Simulation summary

MoNiAu2 (110) [P4mm], film thickness 7.8 Å by HSE12 => WF 4.58 eV
SrCa2O3 [P-3m1] by PBEsol => lowest optical phonon frequency at Γ (imaginary shown as negative) 118.5 cm⁻¹, mean high-frequency relative permittivity 3.886, long-wavelength index of refraction (isotropic average) 1.971, optical birefringence (extraordinary minus ordinary) 0.002
MoAl5 [R-3c], V substituting for Mo, 1 in 8 by r²SCAN+SOC => N(E) within ~0.4 eV of EF 0.236 states/eV per atom
DyPtSb (110) [F-43m], film thickness 4.6 Å by CHGNet 0.3.0 (machine-learned potential) => surface formation energy 0.50 J m⁻²
Pd2Si [P31m], tungsten substituting for silicon (WSi) (site 2 of 2), 1 out of 9 by rMGGAC => N(E) within ~0.4 eV of EF 0.228 states/eV per atom
CaTiN2 [Pmmn], (100) surface, 3.6 Å film by r²SCAN => calculated Eg 2.18 eV
La6GeSe5 (010) [C2/m], film thickness 6.4 Å by HSE06 => calculated Eg 0.00 eV
ScZr5Ru4 [P4/mmm], hafnium substituting for zirconium (HfZr) (site 3 of 3), 1 out of 20 by PET-MAD-S 1.6 (machine-learned potential) => substitutional energy -0.30 eV
ScZrZn2 [Fm-3m], (110) surface, 11.6 Å film by OFR2 (remark: doubtful: it includes the strain energy of another functional's geometry) => surface formation energy 1.55 J m⁻²
TiMoGe4 [Pmn21] by rVV10 => N(E) within ~0.4 eV of EF 0.577 states/eV per atom
SrCo2GeN [Cmcm] by PET-OMat-S (machine-learned potential) => bulk modulus K 114 GPa
ScZrRuFe [F-43m] by HSE06 => calculated Eg 0.00 eV